Simulation summary

AlAuScLi (No. 216) | MACE-MPA-0 (machine-learned potential) | longitudinal speed of sound in a polycrystal 4.714 km/s | transverse speed of sound in a polycrystal 2.657 km/s | elastic Debye temperature 343.6 K
Sn2AuNi2 (No. 156), under 3 GPa | PBEsol | calculated band gap 0.00 eV
Hg3Mn5S8 (No. 156) | PBEsol (remark: not the ground state) | lowest optical phonon at the zone centre (negative if imaginary) 15.78 cm⁻¹
AlRh2Mg (No. 123) | BEEF-vdW | density of states within about 0.2 eV of the Fermi level 0.319 states/eV per atom | mean Fermi velocity 6.787 10⁵ m/s
Lu2N (R-3m), on the lattice of Sc2N | r2SCAN | lowest optical phonon at the zone centre (negative if imaginary) 119.8 cm⁻¹ | resistivity from phonons at 300 K (in the basal plane) 18.25 μΩ cm | resistivity from phonons at 300 K (along c) 47.67 μΩ cm | electron-phonon coupling constant λ 0.368 | electrons' mean free path at 300 K 5.973 nm
Al2Ga3InP4As2 (No. 8) | vdW-DF3-opt1 (remark: doubtful: it includes the strain energy of another functional's geometry) | energy of formation -0.40 eV per atom
MgZnS2 (P3m1), at 8 GPa | PET-OMat-S (machine-learned potential) | volume 19.5 Å³ per atom
ordered In0.8Ga0.2Sb (No. 160) | HISS (remark: doubtful) | calculated smallest direct gap 0.379 eV [observed: In0.8Ga0.2Sb (alloy, F-43m): band gap 0.23 eV (polycrystal, 300 K, electrical and optical)]
ScLuRb2S4 (No. 164) | WC | hole mass (harmonic mean over directions) 0.581 m_e
CuV3 (No. 65), under 5 GPa | r2SCAN | lowest optical phonon at the zone centre (negative if imaginary) 101.2 cm⁻¹
BaTeSe2 (No. 99) | PBEsol (remark: doubtful: the k-points may have missed a band edge, or a crossing of bands) | density of states within about 0.2 eV of the Fermi level 0.025 states/eV per atom
CsRbPb2Br6 (Pmn21) | PBEsol | energy of formation -1.41 eV per atom
RuPdGe (No. 194) | PBEsol | energy of formation -0.20 eV per atom
SiMoO5 (No. 15) | HSE06 | density 3.805 g/cm³ | mean distance to the nearest neighbour 1.693 Å | lattice constant a 7.317 Å | lattice constant b 7.616 Å | lattice constant c 7.286 Å | β of the conventional cell 118.7 °
Sr2Ir3Au (R-3m) | vdW-DF-cx | volume 19.5 Å³ per atom
Nb2Os3Sn2 (R3m) | mBEEF (remark: doubtful: the gap is so narrow that the bands may be inverted) | mean electron mass 0.31 electron masses